With r2SCAN+rVV10, we obtain for Cs<sub>4</sub>KBi<sub>4</sub> (C2/m, no. 12) a formation energy from the elements of -0.5 eV atom⁻¹.